Calculated properties

With isotropic Eliashberg theory in PBEsol, we obtain for cubic LuTaW4 [F-43m, cubic] an isotropic Migdal–Eliashberg critical temperature of 0.0 K.